{"formula": "Zr2MoTe6", "sg": "C2/m, No. 12", "xc": "rev-vdW-DF2", "average distance from the Mo site to its 6 nearest neighbors [Å]": 2.802}
{"formula": "Ge2MoTe4", "sg": "C2/m, No. 12", "xc": "r2SCAN", "average distance from the Mo site to its 6 nearest neighbors [Å]": 2.761}